Relaxed structures from a DFT study of a Ga dangling bond (backed by three As) near the interface of Al2O3 on In0.5Ga0.5As(110)

They can include metastable forms and reference structures, such as a clean host or a free molecule. Learned potentials proposed many of the starting structures, and made any amorphous part.

A reaction's end (Al60As54Ga30H5In24O90, charge +1), relaxed in r2SCAN:
263
Lattice="11.849 0 0 0 12.4576 0 0.4713 -0.3127 30.4117" pbc="T T T"
As 1.65 4.119 0.124
As 1.598 8.221 0.166
As 1.617 12.442 0.293
As 7.808 4.11 0.423
Ga 3.075 6.186 0.459
Ga 9.119 1.885 0.624
As 7.557 8.249 0.631
Ga 9.016 6.292 0.661
Ga 9.055 10.193 0.74
Ga 2.777 2.091 0.827
Ga 2.7 10.296 0.764
As 7.713 12.304 0.79
H 8.471 12.347 2.104
In 0.262 4.107 2.363
In 0.3 8.214 2.445
In 6.127 4.152 2.519
In 0.202 12.371 2.51
As 10.497 2.027 2.625
As 4.454 2.115 2.608
As 4.375 6.098 2.583
As 10.478 6.181 2.592
As 4.339 10.296 2.593
In 5.862 8.2 2.698
As 10.484 10.249 2.682
In 5.83 12.395 2.734
As 1.687 4.095 4.597
As 7.662 4.093 4.633
As 1.739 8.21 4.634
As 7.642 8.232 4.618
As 1.728 12.406 4.647
Ga 3.077 2.05 4.707
Ga 9.011 2.013 4.652
Ga 3.102 6.13 4.692
Ga 9.035 6.161 4.655
Ga 3.047 10.313 4.717
Ga 8.989 10.321 4.678
As 7.602 12.399 4.68
In 0.116 -0.053 6.717
As 10.354 2.006 6.726
In 0.104 4.081 6.694
In 6.064 4.086 6.739
As 4.457 6.15 6.738
As 10.366 6.163 6.728
In 0.109 8.237 6.693
In 6.055 8.226 6.735
As 4.464 10.311 6.725
As 10.367 10.322 6.715
In 6.041 -0.054 6.8
As 4.447 2.023 6.761
As 1.71 -0.063 8.79
Ga 3.06 2.025 8.833
Ga 9.009 2.013 8.825
As 1.689 4.091 8.786
As 7.648 4.083 8.822
Ga 3.06 6.163 8.785
Ga 9.011 6.16 8.823
As 1.7 8.243 8.77
As 7.659 8.237 8.797
Ga 3.072 10.315 8.775
Ga 9.008 10.324 8.792
As 7.647 -0.059 8.851
As 4.448 6.153 10.817
As 4.47 10.312 10.795
As 10.357 10.322 10.844
In 11.967 -0.058 10.881
In 6.024 -0.043 10.925
As 4.425 2.018 10.904
As 10.359 2.015 10.9
In 6.041 4.079 10.908
In 11.971 4.077 10.903
As 10.375 6.157 10.894
In 6.041 8.223 10.868
In 11.966 8.247 10.871
As 1.754 -0.096 12.931
Ga 3.102 6.161 12.876
As 1.751 8.245 12.912
Ga 3.148 10.311 12.865
Ga 8.902 10.344 12.851
As 7.579 -0.022 13.02
Ga 3.104 1.996 13.019
Ga 8.971 2.021 12.979
As 1.757 4.081 12.958
As 7.598 4.1 13.02
Ga 8.986 6.16 12.963
As 7.608 8.22 12.959
In 11.843 -0.122 14.867
In 11.93 8.315 14.942
As 10.256 10.283 14.853
As 4.563 10.381 14.875
As 10.446 2.038 14.978
In 12.033 4.09 15.047
As 4.371 6.156 14.981
As 10.423 6.16 14.994
In 5.992 8.208 15.046
In 5.996 4.079 15.139
As 4.446 1.991 15.151
In 6.218 -0.016 15.314
Ga 2.605 6.461 16.686
Ga 3.005 10.309 16.736
As 1.601 -0.09 16.918
Ga 8.91 10.264 16.918
Ga 2.793 2.03 17.011
As 7.917 3.829 16.989
Ga 9.009 6.021 17.006
As 1.364 8.484 17.148
As 7.567 8.061 17.165
Ga 9.59 1.757 17.308
As 1.5 4.261 17.321
As 7.8 -0.024 17.439
H 3.969 10.424 17.986
H 7.163 3.979 18.297
O 3.582 6.642 18.322
O 10.326 9.984 18.275
O 10.808 2.813 18.444
O 9.973 5.539 18.848
O 3.4 1.443 18.887
O 10.461 0.483 19.021
O 4.975 4.062 19.123
Al 11.338 4.429 19.073
Al 10.979 11.341 19.188
Al 2.102 0.137 19.278
Al 3.784 5.28 19.39
Al 3.86 7.843 19.576
Al 7.036 8.435 19.605
O 5.161 9.021 19.575
Al 9.736 9.097 19.712
O 8.044 9.865 19.677
O 0.785 11.179 19.724
Al 11.169 1.817 19.949
O 8.76 7.655 19.868
Al 4.022 2.677 19.977
O 6.263 11.556 20.062
O 2.775 4.076 20.229
Al 8.998 6.022 20.244
O 3.195 11.28 20.249
O 1.105 1.358 20.262
O 2.295 8.366 20.349
Al 4.85 10.607 20.321
O 5.933 2.292 20.399
Al 6.242 4.009 20.374
O 0.712 5.703 20.411
O 7.345 5.382 20.53
O 4.517 6.49 20.52
Al 1.88 10.108 20.529
Al 6.315 0.669 20.742
O 10.953 3.602 20.729
O 11.277 8.536 20.664
O 10.064 10.744 20.753
Al 8.097 11.192 20.753
Al 0.785 7.394 20.889
O 8.046 0.52 21.095
O 6.694 7.939 21.382
Al 1.657 4.609 21.487
Al 5.939 6.311 21.596
O 10.671 1.184 21.679
O 3.55 2.135 21.666
Al 1.859 1.779 21.787
O 5.446 4.484 21.909
O 9.825 5.928 21.866
Al 11.167 9.951 21.965
O 5.258 0.412 22.079
O 1.176 9.967 22.146
O 4.973 10.183 22.1
Al 9.012 1.399 22.218
Al 10.218 4.196 22.23
O 7.754 10.478 22.389
O 1.143 3.193 22.524
Al 6.451 9.247 22.532
O 8.751 3.136 22.597
O 2.619 5.435 22.714
O 0.566 7.084 22.708
Al 11.473 0.415 23.048
O 1.419 0.492 22.954
Al 4.825 1.976 22.98
Al 10.623 7.153 22.991
O 5.198 6.585 23.167
O 10.411 8.881 23.176
Al 4.763 11.605 23.232
Al 4.319 5.021 23.323
O 11.027 11.239 23.3
O 8.93 0.432 23.704
O 11.133 4.383 23.716
Al 1.957 9.661 23.7
O 2.889 8.182 23.823
O 6.457 1.975 23.884
Al 1.959 6.619 23.904
Al 7.953 11.375 23.94
O 4.275 3.413 24.042
Al 7.609 3.308 24.092
O 3.195 10.899 24.122
O 4.097 0.739 24.156
O 6.133 8.735 24.17
O 6.255 11.686 24.202
Al 0.471 2.988 24.295
O 11.183 1.552 24.361
Al 4.525 7.645 24.393
Al 2.354 0.552 24.477
O 6.942 4.761 24.644
O 10.128 6.72 24.622
Al 10.71 10.031 24.594
O 3.598 6.025 24.907
O 0.694 9.68 24.908
O 2.061 2.225 24.965
O 8.854 10.265 24.962
Al 6.028 0.697 25.244
Al 9.512 1.275 25.214
O 8.828 2.917 25.339
Al 11.234 5.336 25.252
O 0.908 6.394 25.386
Al 3.696 2.776 25.571
O 12.089 3.838 25.856
Al 6.551 8.515 25.883
O 2.061 -0.209 26.037
O 7.724 0.474 25.956
Al 3.316 11.003 25.957
O 7.526 7.02 26.071
O 4.822 8.172 26.119
Al 9.277 7.035 26.154
O 5.027 1.796 26.337
Al 6.856 5.315 26.273
O 4.913 11.421 26.323
O 10.767 10.291 26.381
Al 3.792 5.604 26.633
O 3.004 3.98 26.735
O 10.2 5.649 26.756
O 2.52 9.693 26.828
Al 0.659 9.933 26.758
Al 8.975 10.087 26.786
O 10.092 1.404 26.87
O 7.134 9.802 26.942
Al 8.985 3.044 27.139
O 5.384 5.436 27.081
Al 1.194 6.808 27.129
Al 1.332 3.663 27.241
O 9.438 8.356 27.321
O 2.908 6.951 27.437
O 7.739 4.312 27.474
Al 3.746 8.553 27.514
O 12.153 8.261 27.582
Al 7.913 0.336 27.716
Al 5.745 10.719 27.7
Al 1.768 0.319 27.8
O 0.951 1.971 27.808
O 0.748 5.267 27.947
O 0.506 11.452 27.941
O 9.071 11.461 27.975
Al 4.966 1.206 28.08
Al 11.094 1.854 28.224
O 6.281 -0.133 28.298
O 3.394 0.562 28.256
O 8.037 1.988 28.26
O 10.402 3.497 28.308
Al 10.863 5.195 28.33
O 4.753 9.544 28.509
Al 10.685 8.24 28.622
Al 10.731 11.483 28.74
Al 6.946 3.32 28.825
O 5.43 2.569 29.028
O 10.486 6.58 29.356
O 10.706 0.702 29.485
O 10.585 9.813 29.482
H 7.376 7.955 29.681
H 4.655 5.909 29.76

A reaction's end (Al60As54Ga30H5In24O90, charge +1), relaxed in r2SCAN:
263
Lattice="11.849 0 0 0 12.4576 0 0.4713 -0.3127 30.4117" pbc="T T T"
As 1.576 4.081 0.108
Ga 2.814 6.219 0.123
As 1.524 8.306 0.159
As 7.373 8.262 0.157
As 1.641 12.448 0.275
As 7.843 4.132 0.41
Ga 9.107 1.885 0.628
Ga 8.908 6.452 0.645
Ga 8.961 10.031 0.711
Ga 2.787 10.324 0.721
Ga 2.827 2.094 0.78
As 7.753 12.276 0.801
H 3.599 6.048 1.875
H 8.556 12.292 2.086
In 0.222 4.133 2.385
In 6.235 4.043 2.513
In 0.269 8.206 2.48
In 6.145 8.318 2.461
In 0.21 12.349 2.488
As 10.514 2.016 2.622
As 4.461 2.114 2.597
As 10.435 6.194 2.553
As 10.465 10.244 2.634
As 4.398 10.265 2.57
In 5.864 12.396 2.685
As 4.706 6.154 2.942
As 1.714 4.113 4.587
Ga 9.06 6.181 4.648
As 1.765 8.215 4.634
As 7.666 8.245 4.605
As 1.753 12.394 4.62
Ga 3.087 2.048 4.699
Ga 9.047 1.996 4.666
As 7.713 4.084 4.659
Ga 3.094 10.308 4.691
Ga 9.026 10.321 4.666
As 7.619 12.397 4.666
Ga 3.11 6.147 4.842
In 0.158 -0.059 6.71
As 10.395 1.998 6.733
In 0.126 4.088 6.693
In 6.089 4.074 6.746
As 10.387 6.167 6.726
In 0.127 8.245 6.698
In 6.081 8.244 6.716
As 4.483 10.318 6.716
As 10.392 10.333 6.712
In 6.067 -0.049 6.785
As 4.459 2.022 6.754
As 4.499 6.155 6.832
As 1.736 -0.06 8.791
As 7.664 -0.053 8.845
Ga 3.079 2.03 8.834
Ga 9.035 2.013 8.826
As 1.706 4.094 8.79
As 7.673 4.083 8.827
Ga 3.072 6.168 8.842
Ga 9.031 6.166 8.82
As 1.718 8.249 8.776
As 7.68 8.244 8.786
Ga 3.094 10.317 8.772
Ga 9.03 10.331 8.787
As 4.49 10.315 10.792
As 10.371 10.33 10.845
In 11.984 -0.054 10.878
In 6.042 -0.038 10.919
As 4.442 2.023 10.905
As 10.375 2.017 10.905
In 6.061 4.081 10.911
In 11.983 4.08 10.905
As 4.47 6.158 10.853
As 10.39 6.163 10.895
In 6.064 8.229 10.861
In 11.978 8.255 10.875
As 1.768 -0.091 12.929
Ga 3.113 6.167 12.897
As 1.763 8.252 12.916
Ga 3.161 10.316 12.86
Ga 8.915 10.352 12.85
As 7.59 -0.016 13.018
Ga 3.115 2.002 13.02
Ga 8.982 2.026 12.981
As 1.767 4.087 12.961
As 7.612 4.106 13.023
Ga 9 6.167 12.965
As 7.622 8.226 12.957
In 11.852 -0.116 14.864
In 11.941 8.326 14.946
As 10.263 10.291 14.854
As 4.574 10.388 14.869
As 10.453 2.042 14.979
In 12.038 4.096 15.047
As 4.381 6.162 14.996
As 10.434 6.17 14.997
In 6.001 8.214 15.041
In 6.004 4.083 15.139
As 4.452 1.998 15.153
In 6.225 -0.009 15.31
Ga 2.607 6.466 16.69
Ga 3.022 10.323 16.735
As 1.607 -0.084 16.915
Ga 8.909 10.269 16.914
Ga 2.795 2.037 17.011
As 7.921 3.833 16.987
Ga 9.012 6.027 17.005
As 7.568 8.067 17.162
As 1.379 8.499 17.15
Ga 9.589 1.764 17.305
As 1.5 4.267 17.322
As 7.801 -0.019 17.436
H 3.989 10.453 17.981
H 7.161 3.982 18.291
O 3.579 6.642 18.327
O 10.319 9.985 18.274
O 10.809 2.817 18.442
O 9.969 5.543 18.847
O 3.395 1.444 18.89
O 10.456 0.485 19.019
O 4.971 4.061 19.128
Al 11.334 4.433 19.076
Al 10.97 11.342 19.189
Al 2.095 0.138 19.277
Al 3.779 5.279 19.394
Al 3.851 7.842 19.581
Al 7.027 8.437 19.606
O 5.151 9.02 19.575
Al 9.726 9.098 19.709
O 8.034 9.867 19.676
O 0.777 11.179 19.719
Al 11.16 1.819 19.949
O 8.749 7.656 19.866
Al 4.015 2.677 19.981
O 6.253 11.557 20.063
O 2.768 4.076 20.23
Al 8.989 6.023 20.24
O 3.185 11.278 20.247
O 1.097 1.358 20.262
Al 4.84 10.608 20.321
O 5.924 2.293 20.407
Al 6.235 4.009 20.382
O 0.702 5.7 20.408
O 2.285 8.364 20.351
O 7.337 5.382 20.53
O 4.508 6.49 20.525
Al 1.869 10.107 20.527
Al 6.303 0.668 20.748
O 10.939 3.602 20.728
O 11.267 8.536 20.66
O 10.055 10.745 20.751
Al 8.086 11.193 20.754
Al 0.774 7.393 20.886
O 8.035 0.52 21.097
O 6.685 7.94 21.384
Al 1.648 4.609 21.487
Al 5.931 6.313 21.6
O 10.658 1.186 21.678
O 3.54 2.135 21.668
Al 1.85 1.778 21.787
O 5.44 4.487 21.915
O 9.814 5.928 21.862
Al 11.156 9.95 21.963
O 5.243 0.409 22.081
O 1.164 9.967 22.143
O 4.962 10.181 22.101
Al 8.999 1.401 22.221
Al 10.201 4.196 22.227
O 7.741 10.48 22.389
O 1.134 3.192 22.521
Al 6.44 9.247 22.537
O 8.734 3.139 22.598
O 2.61 5.436 22.712
O 0.554 7.083 22.703
Al 11.459 0.414 23.046
O 1.406 0.492 22.954
Al 4.813 1.974 22.983
Al 10.61 7.152 22.987
O 5.189 6.587 23.17
O 10.397 8.879 23.172
Al 4.75 11.602 23.234
Al 4.311 5.022 23.326
O 11.013 11.239 23.294
O 8.916 0.433 23.706
O 11.119 4.381 23.709
Al 1.943 9.662 23.699
O 2.877 8.183 23.82
O 6.443 1.972 23.884
Al 1.946 6.621 23.899
Al 7.939 11.376 23.942
O 4.261 3.413 24.043
Al 7.591 3.308 24.099
O 3.183 10.899 24.121
O 4.083 0.74 24.162
O 6.118 8.737 24.176
O 6.24 11.685 24.204
Al 0.456 2.987 24.287
O 11.169 1.551 24.359
Al 4.514 7.65 24.393
Al 2.338 0.552 24.478
O 10.109 6.71 24.613
Al 10.694 10.032 24.591
O 6.91 4.751 24.662
O 3.585 6.029 24.906
O 0.678 9.678 24.902
O 2.046 2.225 24.966
O 8.839 10.263 24.958
Al 6.016 0.695 25.249
Al 9.499 1.275 25.217
Al 11.214 5.331 25.246
O 8.813 2.917 25.342
O 0.893 6.39 25.377
Al 3.684 2.772 25.57
O 12.07 3.836 25.846
Al 6.539 8.511 25.891
O 2.045 -0.21 26.036
O 7.71 0.472 25.96
Al 3.302 11.004 25.956
O 7.507 7.011 26.07
Al 9.258 7.028 26.145
O 4.806 8.172 26.124
O 5.022 1.801 26.339
Al 6.833 5.31 26.292
O 4.898 11.424 26.33
O 10.754 10.311 26.371
Al 3.775 5.604 26.625
O 2.988 3.98 26.731
O 10.184 5.644 26.752
O 2.502 9.691 26.817
Al 0.638 9.938 26.755
Al 8.963 10.09 26.784
O 10.077 1.406 26.871
O 7.116 9.807 26.938
Al 8.967 3.041 27.145
O 5.359 5.439 27.099
Al 1.171 6.809 27.116
Al 1.312 3.659 27.223
O 9.435 8.361 27.284
O 2.889 6.945 27.449
O 7.714 4.299 27.485
Al 3.724 8.558 27.509
O 12.139 8.264 27.569
Al 7.901 0.327 27.722
Al 5.731 10.715 27.708
Al 1.75 0.32 27.797
O 0.934 1.973 27.803
O 0.737 5.262 27.937
O 0.492 11.454 27.948
O 9.061 11.459 27.979
Al 4.957 1.205 28.078
O 3.376 0.585 28.247
Al 11.078 1.852 28.226
O 6.265 -0.135 28.303
O 8.025 1.978 28.269
O 10.388 3.498 28.307
Al 10.848 5.198 28.333
O 4.707 9.562 28.518
Al 10.659 8.243 28.607
Al 10.717 11.473 28.764
Al 6.94 3.306 28.852
O 5.415 2.558 29.051
O 10.51 6.592 29.346
O 10.702 0.703 29.493
O 10.587 9.804 29.478
H 4.66 5.921 29.8

A reaction's end (Al60As54Ga30H5In24O90, charge +1), relaxed in r2SCAN:
263
Lattice="11.849 0 0 0 12.4576 0 0.4713 -0.3127 30.4117" pbc="T T T"
As 1.671 4.102 0.18
As 1.65 8.228 0.208
As 7.381 8.267 0.172
As 1.651 12.417 0.312
As 7.844 4.128 0.43
Ga 9.098 1.885 0.63
Ga 8.91 6.451 0.65
Ga 8.958 10.037 0.712
As 7.744 12.275 0.801
Ga 2.809 2.054 0.898
Ga 2.781 6.168 0.949
Ga 2.785 10.309 0.855
H 8.552 12.292 2.083
In 0.204 4.105 2.418
In 6.169 4.11 2.504
In 0.252 8.217 2.493
In 6.113 8.25 2.471
In 0.211 12.346 2.517
As 10.499 1.998 2.626
As 4.52 6.159 2.65
As 10.436 6.188 2.56
As 4.431 10.257 2.64
As 10.458 10.251 2.634
As 4.482 2.101 2.654
In 5.882 12.39 2.718
As 1.709 4.109 4.602
As 7.683 4.095 4.637
As 1.756 8.213 4.64
As 7.654 8.231 4.6
As 1.748 12.39 4.648
Ga 3.081 2.043 4.728
Ga 9.026 2.009 4.667
Ga 3.129 6.147 4.719
Ga 9.051 6.175 4.652
Ga 3.087 10.302 4.725
Ga 9.019 10.303 4.673
As 7.632 12.39 4.685
In 0.135 -0.059 6.721
As 10.38 2.007 6.731
In 0.123 4.088 6.704
In 6.081 4.081 6.738
As 10.379 6.162 6.729
In 0.123 8.235 6.703
In 6.074 8.231 6.71
As 4.482 10.312 6.74
As 10.385 10.322 6.716
In 6.062 -0.054 6.795
As 4.459 2.021 6.773
As 4.481 6.152 6.757
As 1.724 -0.061 8.796
Ga 3.074 2.026 8.844
Ga 9.025 2.015 8.826
As 1.704 4.092 8.794
As 7.662 4.084 8.823
Ga 3.072 6.165 8.796
Ga 9.023 6.163 8.821
As 1.715 8.244 8.776
As 7.669 8.239 8.784
Ga 3.085 10.317 8.784
Ga 9.02 10.325 8.789
As 7.661 -0.056 8.851
As 4.462 6.156 10.822
As 4.484 10.314 10.8
As 10.365 10.325 10.844
In 11.975 -0.056 10.883
In 6.037 -0.04 10.925
As 4.438 2.02 10.912
As 10.369 2.018 10.903
In 6.054 4.081 10.908
In 11.979 4.08 10.906
As 10.383 6.161 10.895
In 6.056 8.226 10.859
In 11.974 8.25 10.874
Ga 8.91 10.349 12.85
As 1.762 -0.092 12.932
Ga 3.11 6.165 12.877
As 1.759 8.25 12.914
Ga 3.156 10.315 12.866
As 7.588 -0.018 13.021
Ga 3.111 2 13.023
Ga 8.977 2.026 12.979
As 1.765 4.086 12.959
As 7.605 4.105 13.021
Ga 8.994 6.165 12.964
As 7.616 8.224 12.954
In 11.847 -0.117 14.864
In 11.937 8.323 14.944
As 10.261 10.288 14.852
As 4.569 10.387 14.874
As 10.451 2.043 14.976
In 12.037 4.096 15.046
As 4.376 6.161 14.981
As 10.43 6.168 14.994
In 5.996 8.213 15.039
In 5.998 4.084 15.138
As 4.449 1.996 15.155
In 6.222 -0.01 15.313
Ga 2.606 6.466 16.683
Ga 3.014 10.321 16.737
As 1.601 -0.084 16.917
Ga 8.91 10.269 16.914
Ga 2.792 2.036 17.011
As 7.918 3.834 16.986
Ga 9.011 6.028 17.002
As 1.374 8.495 17.149
As 7.568 8.067 17.158
Ga 9.585 1.767 17.3
As 1.499 4.267 17.322
As 7.802 -0.018 17.437
H 3.978 10.45 17.987
H 7.17 3.98 18.297
O 3.582 6.643 18.318
O 10.323 9.986 18.272
O 10.806 2.817 18.44
O 9.97 5.544 18.843
O 3.394 1.444 18.889
O 10.456 0.484 19.019
O 4.971 4.061 19.122
Al 11.333 4.433 19.072
Al 10.974 11.343 19.186
Al 2.095 0.138 19.277
Al 3.779 5.279 19.385
Al 3.853 7.843 19.574
Al 7.03 8.439 19.598
O 5.154 9.021 19.569
Al 9.73 9.1 19.708
O 8.038 9.869 19.673
O 0.78 11.179 19.722
Al 11.158 1.82 19.948
O 8.754 7.658 19.86
Al 4.017 2.678 19.978
O 6.255 11.558 20.059
O 2.77 4.077 20.227
Al 8.991 6.025 20.236
O 3.188 11.281 20.249
O 1.095 1.36 20.26
O 2.288 8.365 20.348
Al 4.843 10.608 20.316
O 5.925 2.293 20.401
Al 6.238 4.009 20.373
O 0.703 5.703 20.407
O 7.339 5.384 20.522
O 4.509 6.49 20.517
Al 1.873 10.108 20.528
Al 6.305 0.669 20.744
O 10.934 3.605 20.726
O 11.27 8.537 20.661
Al 8.091 11.196 20.75
O 10.059 10.746 20.75
Al 0.777 7.395 20.886
O 8.035 0.523 21.096
O 6.689 7.941 21.375
Al 1.651 4.612 21.483
Al 5.934 6.314 21.588
O 10.655 1.191 21.677
O 3.542 2.136 21.665
Al 1.851 1.781 21.782
O 5.445 4.487 21.908
O 9.812 5.933 21.86
Al 11.16 9.952 21.962
O 5.245 0.41 22.078
O 1.169 9.967 22.144
O 4.967 10.18 22.096
Al 8.996 1.407 22.221
Al 10.197 4.2 22.226
O 7.748 10.482 22.384
O 1.134 3.195 22.516
Al 6.448 9.249 22.528
O 8.729 3.144 22.603
O 2.612 5.437 22.71
O 0.556 7.083 22.705
Al 11.458 0.419 23.042
O 1.407 0.497 22.951
Al 4.816 1.972 22.981
Al 10.612 7.155 22.985
O 5.193 6.587 23.159
O 10.404 8.882 23.174
Al 4.753 11.601 23.228
Al 4.316 5.022 23.318
O 11.02 11.242 23.293
O 8.918 0.437 23.706
O 11.121 4.388 23.705
Al 1.949 9.662 23.7
O 2.881 8.182 23.816
O 6.441 1.967 23.889
Al 1.949 6.622 23.898
Al 7.943 11.378 23.937
O 4.261 3.413 24.035
Al 7.581 3.307 24.106
O 3.192 10.896 24.121
O 4.082 0.74 24.158
O 6.133 8.734 24.166
O 6.244 11.681 24.198
Al 0.454 2.992 24.28
O 11.169 1.557 24.354
Al 4.522 7.652 24.379
Al 2.338 0.56 24.473
O 10.11 6.712 24.612
Al 10.703 10.037 24.591
O 6.888 4.742 24.679
O 3.595 6.029 24.897
O 0.685 9.679 24.905
O 2.045 2.231 24.966
O 8.851 10.273 24.955
Al 9.5 1.28 25.215
Al 11.218 5.338 25.244
Al 6.006 0.68 25.259
O 8.812 2.922 25.344
O 0.899 6.393 25.385
Al 3.687 2.774 25.563
O 12.068 3.839 25.84
Al 6.545 8.514 25.883
O 2.05 -0.201 26.032
O 7.71 0.474 25.963
Al 3.312 11.016 25.954
O 7.507 7.01 26.074
Al 9.259 7.029 26.144
O 4.81 8.178 26.106
O 5.014 1.803 26.341
Al 6.828 5.312 26.305
O 4.908 11.45 26.323
O 10.765 10.316 26.374
Al 3.771 5.612 26.614
O 2.993 3.986 26.723
O 10.19 5.648 26.754
O 2.51 9.704 26.817
Al 0.647 9.943 26.758
Al 8.97 10.098 26.779
O 10.09 1.414 26.865
O 7.124 9.816 26.924
Al 8.974 3.046 27.144
O 5.353 5.467 27.118
Al 1.178 6.809 27.131
Al 1.316 3.665 27.208
O 9.441 8.366 27.277
O 2.897 6.955 27.438
O 7.715 4.3 27.493
Al 3.732 8.563 27.493
O 12.153 8.27 27.588
Al 7.904 0.329 27.724
Al 5.741 10.723 27.698
Al 1.756 0.331 27.789
O 0.943 1.99 27.822
O 0.744 5.255 27.942
O 0.502 11.465 27.953
O 9.068 11.463 27.978
Al 4.954 1.214 28.085
Al 11.08 1.856 28.228
O 6.268 -0.129 28.305
O 3.375 0.585 28.259
O 8.047 1.976 28.274
O 10.393 3.503 28.31
Al 10.854 5.202 28.335
O 4.729 9.556 28.49
Al 10.656 8.247 28.606
Al 10.723 11.478 28.766
Al 6.965 3.296 28.867
O 5.43 2.572 29.038
H 5.347 5.7 29.327
O 10.518 6.598 29.346
O 10.707 0.707 29.494
O 10.594 9.808 29.479
H 5.529 5.78 30.052
